Calculated properties

DFT-LDA run on Fe3C2 (space group Cmcm) finished: electronic density of states near the Fermi level (within about 0.2 eV) = 0.667 states/eV per atom, spin polarisation of the electronic states near the Fermi level = -50.65 %, maximum local spin moment = 1.631 μ_B
hybrid DFT (HSE06) run on rhombohedral AgI3 (space group R-3m), pressure: 6 GPa finished: average volume per atom = 33 Å^3/atom
rSCAN run on tetragonal tripotassium hexafluoroaluminate (space group I4/m) finished: calculated VBM–CBM gap = 7.3 eV
hybrid DFT (HSE06) run on tetragonal AlInNa2Se4 (space group I-4) finished: average volume per atom = 28 Å^3/atom